First-principles data

crystal & symmetry & case & theory & remark & result \\
\hline
InBr & Cmcm & sulfur substitutional on bromine (S$_{\mathrm{Br}}$), 1 in 12 & PET-MAD-S 1.6 (machine-learned potential) & - & substitutional energy 0.93 eV \\
Sn$_{2}$Si$_{3}$Ge$_{11}$ & Pm & - & SevenNet-l3i5 (machine-learned potential) & - & G$_{H}$ 26.35 GPa; polycrystalline Young's modulus (Hill) 68.64 GPa; highest Gamma-point phonon wavenumber of the calculated cell 335.3 cm-1; alloy formation enthalpy from the Pm parent compounds Sn$_{5}$Ge$_{11}$ and Si$_{5}$Ge$_{11}$ 27.98 meV atom⁻¹; VRH Poisson's ratio 0.302; Vickers hardness (empirical model) 3.979 GPa \\
LiCu$_{2}$F$_{5}$ & Cmcm & (001) facet, 4.9 Å film & r2SCAN & - & surface energy σ 0.58 J/m² \\
Pt$_{4}$Se$_{3}$S$_{5}$ & - & isolated sheet & PBE & doubtful & ionization energy 5.94 eV \\
Cs$_{3}$AgCl$_{4}$ & Pm-3m & - & PBEsol & - & K$_{0}$ 18 GPa \\
HgZn$_{3}$Te$_{2}$Se$_{2}$ & Cm & - & PET-MAD-S 1.6 (machine-learned potential) & - & formation energy -0.56 eV atom⁻¹ \\
RuNiSi$_{2}$ & - & film, in (110) orientation,, about 8 Å thick, with V for the outermost Ru & LDA & - & net magnetization 0.17 μB/atom \\
GeSb$_{2}$Te$_{4}$ & R3m & isolated sheet, 1 layer & LDA & doubtful & E$_{vac}$ − E$_{CBM}$ 4.92 eV \\
SnGeS$_{4}$ & I-4 & - & PET-OMat-S (machine-learned potential) & - & volume 28.1 Å³ per atom \\
NbWO4 & Cmmm & neutral Nb-on-W antisite, 24-atom cell, from the pure elements & RPBE & doubtful: it includes the strain energy of another functional's geometry & defect formation enthalpy ΔH$_{f}$ -1.94 eV \\
WGeSi & - & (010) film, about 8 Å thick ({001} on the underlying tetragonal axes), with Ta for the outermost Ge & PBEsol & - & DOS within ~0.2 eV of E$_{F}$ 0.437 states/eV per atom \\
Ca$_{2}$Si$_{2}$As$_{3}$Br$_{3}$ & Cm & - & LDA & doubtful: it includes the strain energy of another functional's geometry & formation energy -0.78 eV atom⁻¹ \\
Cd$_{2}$AsI & P3m1 & isolated sheet, 2 layers & PET-OMAD-S+D3(BJ) (machine-learned potential) & - & cleavage energy E$_{cl}$ 0.40 J/m² \\
HfTaTe4 & P2/m & sheet, 2 layers & PBE+D3(BJ) & - & avg. NN distance r$_{NN}$ 2.813 Å; thickness between the outermost atoms 10.26 Å; mean interlayer distance 6.591 Å \\
PtNiGeSi & Pmn21 & (100) surface, 3.5 Å film & PBEsol & - & avg. NN distance r$_{NN}$ 2.358 Å; height difference between the highest and lowest nuclei in the film 2.902 Å; closest atom–atom distance 2.318 Å \\
fluorite-type LuH2 & Fm-3m & (110) surface, 3.5 Å film & PBEsol & - & height difference between the highest and lowest nuclei in the film 2.045 Å; closest atom–atom distance 2.078 Å \\